Calculations on the aqueous cleavage of the Si-O bond of Si(CH=CH2)(CH3)2-OSiH3 (a cluster model of a silylated oxide or low-k film) by H3PO4 (3 extra explicit H2O, [etchant] = 1 M, direct route, no adduct) with LC-ωPBE-D3(BJ)/SMD//B3LYP-D4 (remark: this method missed its lab check) yield an activation free energy at 25 °C (largest rise from the reactants or any earlier minimum) of 94.8 kJ/mol and a log10(k$_{Eyring}$/s⁻¹) per bond at 25 °C with 1 mol/L etchant of -3.8. With r2SCAN+rVV10, we obtain for MeOH adsorbed on bare tetragonal W2N(001), of the β-Mo2N type (coverage 0.68 per nm², intact) (remark: the surface is metastable, as it has a lower form) an energy cost of deforming the surface to its adsorbed geometry of 0.07 eV, an adsorbate distortion energy of 0.03 eV, an interaction energy (E$_{int}$) of the distorted fragments, adsorbate and surface of -1.35 eV, an E$_c$^nl contribution to E$_{ads}$ of -0.25 eV, a zero-point vibrational energy difference upon adsorption of 0.06 eV and an ω$_{max}$ of the adsorbate (harmonic) of 3629 cm-1. With PBE0-D3(BJ)/SMD//B3LYP-D4, we obtain for the H$_3$PO$_4$-assisted Si-O hydrolysis step in aqueous etching of SiO$_2$ (modeled by the SiF$_3$-OSiF$_3$ cluster) (3 additional explicit water molecules, 1 M etchant, associative mechanism) (remark: this method missed its lab check; the change with temperature is unreliable) a log10(k$_{Eyring}$/s⁻¹) per bond at 80 °C with 1 mol/L etchant of 5.7 and a log10(k$_{Eyring}$/s⁻¹) per bond at 160 °C with 1 mol/L etchant of 5.2. Calculations on Cl on O's site next to Nb on Zr's site in monoclinic ZrO2 [P21/c] (charge 0, spin 1, on the O site with 3 Zr at a mean 2.09 Å, about C1 symmetry, nucleus: O with 3 Zr at 2.15 to 2.24 Å and 1 Nb at 2.24 Å, 2.24 Å from the atom with the most spin) with r2SCAN on HSE06 geometries (remark: in a test radical the isotropic part was over 25% off the all-electron value) yield a ¹⁷O isotropic hyperfine coupling constant of -1.28 MHz and an A$_{dip}$(¹⁷O) (A∥ = A$_{iso}$ + 2A_dip) of 0.99 MHz. With r2SCAN+rVV10, we obtain for a neutral Si atom on Al's site in clean AlSb(110) (1.61 nm² cell) a bond-averaged d(Si–host) for Si in the surface atomic layer of 2.59 Å, a mean Si–host bond distance with Si in the 2nd atomic layer of 2.61 Å, an average silicon–host bond length (silicon in the third atomic layer) of 2.62 Å, an average Si–host bond length in the fourth layer of 2.62 Å and a mean Si-host bond distance (Si in the 6th atomic layer) of 2.64 Å. Calculations on interstitial oxygen near the interface between amorphous HfO$_2$ and the underlying amorphous In$_2$O$_3$ (inside the amorphous In$_2$O$_3$ film, 1.4 Å off interface 1, +2 state bonded to 2 indium and 1 oxygen, -2 state bonded to 4 indium) with HISS (remark: one site in one model; shallow levels aren't counted; includes a wider rearrangement of the stack; the defect moves or rebonds away from this site; its depth differs with its charge) yield a preferred charge state for a Fermi level at the valence band top of amorphous In$_2$O$_3$ of 2 e and a q at E$_F$ = E$_{CBM}$ of amorphous In$_2$O$_3$ of -2 e. With DD-PBE0 on HSE06 geometries, we obtain for a Se$_{N}$ center in β-Si$_3$N$_4$ (charge +2, spin 1/2, on the N site with 3 Si at a mean 1.73 Å, about C3h symmetry, nucleus: Si with 4 N at 1.72 to 1.78 Å, 3.39 Å from the atom with the most spin, mean of 6 alike) a spin density integrated over the atom's Voronoi cell of 0.000 electrons. With HISS + transition-state theory with r2SCAN prefactors, we obtain for interstitial H in amorphous InGaZnO4 of low density (4.75 g/cm³) (168-atom sample no. 7) (remark: a learned potential made the glass; the activation energy is too high, to judge by measurements) an Arrhenius activation energy of the defect diffusivity (q = +1, 100–400 °C) of 1.40 eV and a common logarithm of the pre-exponential diffusion constant D₀ in cm² s⁻¹, charge state +1, 100 to 400 °C of -2.0. Calculations on an H atom (neighbours Zn at 1.68 Å (which has 3 O), In at 2.05 Å (5 O); nearest O at 2.76 and 2.81 Å) at an O vacancy holding one H (charge +1; as H on metal; the missing O was bonded to 2 In, 1 Ga and 1 Zn; nearest metals In at 2.0 Å, Zn at 2.1 Å, In at 2.4 Å, Ga at 3.0 Å and Ga at 3.3 Å) in amorphous multicomponent oxide with In, Ga and Zn cations in a mole ratio of 1:3:2 with HSE06 on r2SCAN geometries (remark: such values missed their lab check, which had only other elements; a learned potential made the glass) yield a C_Q (e²qQ/h) of ²H of 0.047 MHz and an EFG asymmetry parameter η of 0.56. Calculations on the reaction O-Sn(NMe2)3* + H2 → O-SnH(NMe2)2* + HNMe2 (co-reactant's ligand exchange; following O-H* + Sn(NMe2)4 → O-Sn(NMe2)3* + HNMe2; the grafted Sn is bonded to one O of the surface) on α-cristobalite SiO$_2$(101) surface with 4.9 single silanol groups/nm² (1.63 nm² surface cell) with transition-state theory on r2SCAN+rVV10 (remark: this method missed its lab check on barriers) yield a log10 of the barrier-crossing rate in s⁻¹ per vacant site from the gas phase at 100 °C and 1 Torr of -5.3, a log10 of the barrier-crossing rate in s⁻¹ per vacant site from the gas phase at 200 °C and 1 Torr of -3.4, a log10 of the barrier-crossing rate in s⁻¹ per vacant site from the gas phase at 300 °C and 1 Torr of -2.1 and a log10 of the barrier-crossing rate in s⁻¹ per vacant site from the gas phase at 400 °C and 1 Torr of -1.3. Calculations on the reaction H(surface) + 1/2 Cl2(g) → Cl(surface) + 1/2 H2(g) on Ge(110):H (one H per top Ge atom) after 0.7 nm⁻² of the H is displaced by Cl (surface unit cell of 1.36 nm²) with rev-vdW-DF2//r2SCAN+rVV10 (remark: r2SCAN+rVV10 missed its lab check on metals) yield a coverage-averaged reaction energy, 0 → this coverage of -1.63 eV. Calculations on the Langmuir–Hinshelwood step NH$_3$* + O* → NH$_2$* + OH* on Si-terminated ZrSi$_2$(021) (axes c < a < b) with optB88-vdW//rev-vdW-DF2 (remark: the same calculation in rev-vdW-DF2 missed its lab check) yield a transition-state energy relative to the separately adsorbed reactants of 0.68 eV. With G0W0 from r2SCAN + r2SCAN relaxation energies, we obtain for a Ta$_{i}$ center in ordered In$_{0.5}$Al$_{0.5}$P [P-4m2] (remark: a lower state may be missing; spin-orbit coupling matters here, and is left out; less sure for a partly filled d or f shell; a charge may not be stable; not converged with the cell's size; not checked against measurements) an acceptor ionization energy (0/1−) of 2.32 eV. Calculations on the reaction Cu(vtms)* → Cu* + vtms* on Cu(111) (vtms: vinyltrimethylsilane, SiC5H12) with rev-vdW-DF2 (remark: this method missed its lab check; DFT didn't follow the whole path) yield a barrier height from the adsorbed reactant to the transition state of 0.81 eV. With PBEsol on r2SCAN+rVV10 geometries, we obtain for the short-circuited Ru(0001)/Pca2_1-Hf$_{0.5}$Zr$_{0.5}$O$_2$(111)/Ru(0001) heterostructure (film of 6 cation layers, cation-ordered alloy, lattice-matched hcp Ru, sharp interfaces and one domain, cubic fluorite as the P = 0 reference, first metal plane of the top electrode made of Nb, P up, toward the top interface) (remark: not checked against measurements; the film became distorted at an interface) a normal component of the electric field within the film (negative if directed against the polarisation) of -3.3 MV/cm. With r2SCAN, we obtain for an In atom (bonded to 6 O; 3.59 Å from the defect) at interstitial H (charge -1; as a hydroxyl; nearest metals Ga at 2.5 Å, In at 2.7 Å, In at 2.8 Å, In at 3.2 Å and Ga at 3.2 Å) in amorphous multicomponent oxide with In, Ga and Zn cations in a mole ratio of 1:4:1 (remark: not checked against measurements; a learned potential made the glass; metals trap two of the electrons, and in HSE06 such forms are almost never as stable as charge +1; without the cell's charged background, about 0.2 eV higher per unit of positive charge; with the core hole its sign may differ) an In 1s XPS binding energy shift (initial-state approximation) referenced to the mean of all In sites in the defect-free film of -0.13 eV and an initial-state ΔBE(In 1s) vs. the same atom without the defect of -0.03 eV.